DFT results

Calculations on TiNb3Si2 in Fmm2, orthorhombic with LDA yield a mean density of states in a window of roughly ±0.4 eV centred on E_F of 0.711 states/eV per atom.
With r²SCAN, we obtain for the (010) surface of Al5P4Sb in Cm (7.9 Å film) a surface formation energy of 0.87 J/m².
Calculations on ScIn2GaN4 in R3m, rhombohedral with r²SCAN yield a cell parameter a of 3.202 Å and a cell parameter along the c axis of 31.07 Å.
With HSE06, we obtain for Pb6S2TeSe3 in C2, monoclinic a density ρ of 7.895 g cm⁻³, a mean nearest-neighbour (NN) spacing of 3.013 Å, a cell parameter a of 7.549 Å, a b of 13.10 Å, a cell parameter along the c axis of 7.556 Å and an angle between the a and c axes of the conventional cell of 109.7 deg.
Calculations on substitutional Co on the Pt site (4-fold site) in Ca2TiPt3Si4 in C222, orthorhombic (1 in 9) with r2SCAN+rVV10 yield a mean density of states in a window of roughly ±0.4 eV centred on E_F of 0.503 states/eV per atom.
Calculations on substitutional Cl on the O site (1-fold site) in a sheet of cupric sulfate (CuSO4) (1 in 16) with HSE06 (remark: not the ground state; doubtful) yield a conduction band minimum below the vacuum level of 5.64 eV.
Calculations on a neutral Cs vacancy (7-fold site) in Cs2AsTe3 in P2_1/c, monoclinic (24-atom cell, from the pure elements) with HSE06 (remark: doubtful: it includes the strain energy of another functional's geometry) yield a defect formation enthalpy ΔH_f of 3.03 eV.
With HSEsol, we obtain for CaPd3Al2 in P6/mmm, hexagonal a computed band gap of 0.00 eV.
Calculations on SrCd6ZnAg3 in Amm2, orthorhombic with PET-OMat-S (machine-learned potential) yield a Hill shear modulus of 9.35 GPa, a Hill Young's modulus E_H of 26.40 GPa, a highest Γ-point phonon frequency of the simulation cell of 142.7 cm⁻¹, a mixing energy relative to SrCd6Zn4 and SrCd6Ag4 in the P-6m2 structure of -0.489 meV atom⁻¹, a VRH Poisson's ratio of 0.411 and an isotropic aggregate V_P of 2.865 km/s.
Calculations on substitutional Zn on the Mn site in MnAu3Cu4 in Pmma, orthorhombic (1 in 4) with r2SCAN+rVV10 (remark: doubtful: it includes the strain energy of another functional's geometry) yield a substitution energy E_sub of 0.04 eV.
Calculations on the (110) facet of La2AsTe in P4/mmm, tetragonal (12.5 Å film) with r²SCAN yield a surface formation energy of 0.48 J/m².
With PBEsol+SOC, we obtain for the (100) surface of VPd2 in Immm (4.0 Å film) an E_vac − E_F of 4.67 eV.
Calculations on a neutral O vacancy (next to 2 Mo and 1 Nb) in NbMoO4 in I-4m2, tetragonal (30-atom cell, from the pure elements) with SOGGA11 (remark: doubtful: it includes the strain energy of another functional's geometry) yield a defect formation enthalpy ΔH_f of 4.51 eV.
Calculations on a neutral Ba vacancy in BaSrTiSe4 in P21/m (28-atom cell, from the pure elements) with N12 (remark: doubtful: it includes the strain energy of another functional's geometry) yield a defect formation enthalpy ΔH_f of 6.14 eV.
With PBEsol, we obtain for the (010) facet of dithallium tritelluride (Tl2Te3) in C2/c, monoclinic (9.7 Å film) an ionization energy of 4.60 eV.
Calculations on the (100) surface of Y2CuSe in Cmcm (15.4 Å film) with HSE06 (remark: doubtful: it includes the strain energy of another functional's geometry) yield a surface formation energy of 1.20 J/m².
With rev-vdW-DF2, we obtain for Ge2SbPTe6 in Pm a mean density of states in a window of roughly ±0.4 eV centred on E_F of 0.493 states/eV per atom and a mixing energy relative to GeSbTe3 and GePTe3 in the P21/m structure of 11.67 meV atom⁻¹.
With PET-OMAD-S+D3(BJ) (machine-learned potential), we obtain for ZrSn4S10 in C2/m, monoclinic an atomic volume of 21.0 A^3/atom.
Calculations on TiNb3CN3 in R3m, rhombohedral with PET-MAD-S 1.6 (machine-learned potential) yield a C44 of 160.4 GPa, a VRH Poisson's ratio of 0.297, an isotropic aggregate V_P of 7.443 km/s, a v_t (polycrystal) of 3.996 km/s and a Debye temperature Θ_D from the average sound velocity of 603.2 K.
Calculations on the (110) facet of Pb3Sn3SeTe5 in P2/m, monoclinic (7.7 Å film) with r²SCAN yield a mean nearest-neighbour (NN) spacing of 2.921 Å, a slab thickness between the outermost nuclei of 7.164 Å and a minimum distance between any two atoms of 2.702 Å.
With r2SCAN+rVV10, we obtain for substitutional As on the O site (5-fold site) in orthorhombic calcium titanium trioxide (1 in 24) a total magnetization of the cell of 1 μB and a largest local spin magnetic moment μ_spin of 0.380 μB.
Calculations on substitutional Ti on the Si site in Y5Si3 in P6_3/mcm, hexagonal (1 in 12) with r²SCAN (remark: doubtful) yield a largest local spin magnetic moment μ_spin of 2.033 μB.
With MS-PBEl, we obtain for BaPdSi3 in I4mm (remark: doubtful: it includes the strain energy of another functional's geometry) a formation enthalpy of -0.44 eV atom⁻¹.
Calculations on ordered Sn0.5Ge6.5C in Cm, monoclinic with HISS yield a mean density of states in a window of roughly ±0.4 eV centred on E_F of 0.049 states/eV per atom.